First-principles data

TiTa₂Mo [Fm-3m] | r2SCAN+rVV10 | ρ_calc 12.44 g/cm³ | cohesive energy (E_coh) 6.94 eV/atom | DOS(EF) 1.083 per eV per atom
MgGaO(BO3) [Pnma] | DFT (r2SCAN) | ρ_calc 4.27 g/cm³ | formation energy with respect to competing phases -3 meV atom⁻¹ | cohesive energy (E_coh) 5.74 eV/atom
RbGeBrCl2 [P21/m] | r2SCAN+rVV10 | ρ_calc 3.34 g/cm³ | cohesive energy (E_coh) 3.25 eV/atom
MgSc₃Hf₄N₈ [R-3m] | DFT (r2SCAN) | ρ_calc 8.97 g/cm³ | formation energy with respect to competing phases 9 meV atom⁻¹ | cohesive energy (E_coh) 6.85 eV/atom | DOS(EF) 0.20 per eV per atom